First-principles data

SrBa3 in Pm-3m, No. 221
functional: LDA
theoretical bandgap: 0.00 eV